compound, space group, system, method, remark, result
Ta3MoO8, I4/mmm, -, HSE06, -, formation enthalpy -2.31 eV atom⁻¹
Cs2ZnSi, Cmcm, under biaxial strain of -2% in the (001) plane, HSEsol+SOC, -, effective mass of electrons 0.48 m_e
Zr3SiN, Cmcm, -, GGA-PBEsol, -, K0 173 GPa
Nb2WSe6, C2/m, -, r2SCAN+D3(BJ), -, formation enthalpy -0.79 eV atom⁻¹
Ti2SnSe6, P-31m, -, r2SCAN+D3(BJ), -, lattice parameter a 6.356 angstrom; length of lattice vector c 6.041 angstrom; mass per unit volume 5.408 g/cc; average nearest-neighbour interatomic distance 2.586 angstrom; shortest Sn–X distance (X in the first shell) 2.693 angstrom; longest Sn–neighbour distance in the first coordination sphere 2.693 angstrom
C10H8Cl2F2N2Pt, P-1, at 1 GPa, r2SCAN+D3(BJ), doubtful, mh* (harmonic average over directions) 7.845 m_e
Zr2V2C3, R3m, -, PET-OMAD-S (machine-learned potential), without LO-TO splitting, highest phonon wavenumber at q = 0 (without LO–TO splitting) 676 cm-1
Sr2GeS3, C2/c, -, rSCAN, -, optical absorption threshold at 10 per micron 2.975 eV; reflectance R at λ = 589 nm 22.10 %; optical constant n at 589 nm 2.774; optical constant k at λ = 589 nm 0.000; optical constant n at 193 nm 1.623; optical constant k at λ = 193 nm 1.332